{"compound": "HgC3NH4Br2", "space_group": "P-1, triclinic", "method": "r2SCAN+rVV10", "hole effective mass at 10° from the a axis [m₀]": 0.77, "hole effective mass m_h* at 10° to the [111] axis [m₀]": 1.2, "hole effective mass m_h* at 14° to the [01−1] axis [m₀]": 8.7}
{"compound": "AgAu2O4", "space_group": "I41/a, tetragonal", "method": "r2SCAN meta-GGA", "hole effective mass in the ab plane [m₀]": 1.6, "hole effective mass along the c axis [m₀]": 6.6}
{"compound": "BaIn2Se4", "space_group": "Cccm, orthorhombic", "method": "r2SCAN+rVV10", "hole effective mass along [010] [m₀]": 0.90, "hole effective mass along the c axis [m₀]": 1.3, "m_h* along a [m₀]": 1.4}
{"compound": "SrCa4Se5", "space_group": "C2/m, monoclinic", "method": "r2SCAN+rVV10", "hole effective mass m_h* at 14° to the [101] axis [m₀]": 0.76, "hole effective mass along [010] [m₀]": 0.77, "hole effective mass m_h* at 6° to the [10−1] axis [m₀]": 0.78}
{"compound": "RbEuW2O8", "space_group": "C2/c, monoclinic", "method": "r2SCAN meta-GGA", "effective hole mass along a direction tilted 9° from the normal to the b–c plane [m₀]": 4.3, "hole effective mass along [010] [m₀]": 7.8, "m* of holes at 9° from the c-axis [m₀]": 12}
{"compound": "C26H36N2O4", "space_group": "P-1", "method": "r2SCAN+rVV10", "hole effective mass at 3° from the a axis [m₀]": 2.8, "hole effective mass m_h* at 5° from the b* axis [m₀]": 26}
{"compound": "C16H16FNO3", "space_group": "P21", "method": "r2SCAN+rVV10", "hole effective mass m_h* at 9° to the [10−1] axis [m₀]": 6.4, "hole effective mass along [010] [m₀]": 13}
{"compound": "BeP2", "space_group": "P41212, tetragonal", "method": "r2SCAN meta-GGA", "hole effective mass in the ab plane [m₀]": 0.90, "hole effective mass along the c axis [m₀]": 0.38}
{"compound": "SeF", "space_group": "P1, triclinic", "method": "r2SCAN+rVV10", "hole effective mass at 19° from the a axis [m₀]": 0.84, "hole effective mass m_h* at 19° from the b* axis [m₀]": 2.0, "hole effective mass perpendicular to the ab plane [m₀]": 12}
{"compound": "KV2O4(SeO3)", "space_group": "Pnma, orthorhombic", "method": "r2SCAN+U", "hole effective mass along [010] [m₀]": 21}
{"compound": "LiAg2PSe4", "space_group": "I-4, tetragonal", "method": "r2SCAN meta-GGA", "hole effective mass in the ab plane [m₀]": 0.96, "hole effective mass along the c axis [m₀]": 1.5}
{"compound": "Bi2ZnO4", "space_group": "C2/m, monoclinic", "method": "r2SCAN meta-GGA", "hole effective mass along [010] [m₀]": 0.89, "hole effective mass m_h* at 2° to the [10−1] axis [m₀]": 0.96, "hole effective mass m_h* at 25° to the [101] axis [m₀]": 1.9}
{"compound": "KYP2Se6", "space_group": "P212121, orthorhombic", "method": "r2SCAN+rVV10", "hole effective mass along the c axis [m₀]": 4.2, "m_h* along a [m₀]": 5.8, "hole effective mass along [010] [m₀]": 7.6}
{"compound": "Na3LuSi2O7", "space_group": "P63/m", "method": "r2SCAN meta-GGA", "hole effective mass in the ab plane [m₀]": 36, "hole effective mass along the c axis [m₀]": 12}
{"compound": "Tl5BiSe4", "space_group": "C2/m, monoclinic", "method": "r2SCAN+rVV10", "hole effective mass along [010] [m₀]": 0.30, "hole effective mass m_h* at 4° from the (001) normal [m₀]": 0.32, "hole effective mass at 4° from the a axis [m₀]": 1.8}
{"compound": "Na2InPuI6", "space_group": "R3, rhombohedral", "method": "r2SCAN+rVV10", "hole effective mass in the ab plane [m₀]": 1.6, "hole effective mass along the c axis [m₀]": 1.9}
{"compound": "CmTlPo2", "space_group": "R-3m, rhombohedral", "method": "r2SCAN+rVV10", "hole effective mass in the ab plane [m₀]": 0.34, "hole effective mass along the c axis [m₀]": 0.18}
{"compound": "Tl2Sr(TeO3)2", "space_group": "C2/m, monoclinic", "method": "r2SCAN+rVV10", "hole effective mass perpendicular to the ab plane [m₀]": 0.57, "hole effective mass along [010] [m₀]": 1.1, "m_h* along a [m₀]": 3.2}
{"compound": "Ca4GeI4", "space_group": "C2/m, monoclinic", "method": "r2SCAN+rVV10", "hole effective mass along [010] [m₀]": 0.30, "hole effective mass at 10° from the a axis [m₀]": 9.8, "hole effective mass m_h* at 10° from the (001) normal [m₀]": 16}
{"compound": "Mg2MnNpO8", "space_group": "Cmmm", "method": "r2SCAN meta-GGA", "m_h* along a [m₀]": 3.2, "hole effective mass along the c axis [m₀]": 4.4, "hole effective mass along [010] [m₀]": 5.7}
{"compound": "LiAcI4", "space_group": "C2/m, monoclinic", "method": "r2SCAN+rVV10", "hole effective mass at 4° from the a axis [m₀]": 0.58, "hole effective mass m_h* at 4° from the (001) normal [m₀]": 3.7, "hole effective mass along [010] [m₀]": 9.3}
{"compound": "TlAgCa2Cl6", "space_group": "R3, rhombohedral", "method": "r2SCAN+rVV10", "hole effective mass in the ab plane [m₀]": 23, "hole effective mass along the c axis [m₀]": 24}
{"compound": "Rb2RuI2Cl4", "space_group": "C2/m, monoclinic", "method": "r2SCAN+rVV10", "hole effective mass m_h* at 15° from the (001) normal [m₀]": 3.1, "hole effective mass along [010] [m₀]": 5.9, "hole effective mass at 15° from the a axis [m₀]": 31}
{"compound": "Ag3AsO4", "space_group": "R3c, rhombohedral", "method": "r2SCAN meta-GGA", "hole effective mass in the ab plane [m₀]": 2.4, "hole effective mass along the c axis [m₀]": 2.5}